First-principles data

Crystal; System; Theory; Remark; log10 of the reverse rate coefficient in s⁻¹ per surface site at 300 °C, for unit coverages of the reacting species
reaction CO* → C* + O* on Al/Ni-terminated NiAl(110) precovered with 8.5 CO per nm²; surface cell area 0.94 nm²; harmonic transition-state theory on optB88-vdW//rev-vdW-DF2; "the same calculation in rev-vdW-DF2 missed its lab check on clean surfaces' barriers; the surface itself rearranges; the barrier may be too high, as the path starts above the reactants' lowest state; the saddle has no imaginary mode on a rigid slab; the saddle is mainly another motion than the bond's breaking"; -4.5
the reaction CH3* → CH2* + H* on Mo(110) precovered with 7.1 CH3 per nm²; 1.12 nm² cell; harmonic transition-state theory on RPBE//rev-vdW-DF2; the layer rearranges into a higher form than its reference, and a lower one may exist; 5.4